## monoclinic (P21/c) Hf0.5Zr0.5O2 with Sb on 12.5% of the cation sites and compensating vacancies on 3.12% of the O sites, stress-free, one quasi-random Hf14Zr14Sb4O62 cell
r²SCAN+rVV10 results
mean Bader charge of Sb: 1.99 e
mean Bader charge of Hf: 2.72 e
mean Bader charge of Zr: 2.68 e
mean Bader charge of O: -1.35 e

## polar orthorhombic (Pca21) Hf0.5Zr0.5O2 with Sb on 6.25% of the cation sites and compensating vacancies on 1.56% of the O sites, cell and ions relaxed to zero stress, single Hf15Zr15Sb2O63 SQS cell
r²SCAN+rVV10 results
mean Bader charge of Sb: 2.02 e
mean Bader charge of Hf: 2.73 e
mean Bader charge of Zr: 2.69 e
mean Bader charge of O: -1.35 e

## antipolar orthorhombic (Pbca) Hf0.5Zr0.5O2 with Sb on 18.8% of the cation sites and compensating vacancies on 4.69% of the O sites, stress-free, one quasi-random Hf13Zr13Sb6O61 cell
r²SCAN+rVV10 results
remark: the antipolar phase is strongly distorted
mean Bader charge of Sb: 1.99 e
mean Bader charge of Hf: 2.72 e
mean Bader charge of Zr: 2.68 e
mean Bader charge of O: -1.35 e